Within rev-vdW-DF2, solid Mn(C13H19)(CO)2 (C13H19 has SMILES C=CCCc1c(C)c(C)c(C)[c-]1C) (hypothetical molecular crystal, P21/c, primitive cell containing 4 f.u., structure prototype: the Re analog) is found to have a mean distance between bonded manganese and carbon atoms of 2.062 Å, a shortest intermolecular O···H distance of 2.39 Å, a closest intermolecular H···H contact of 2.12 Å and a shortest intermolecular C···H distance of 2.77 Å.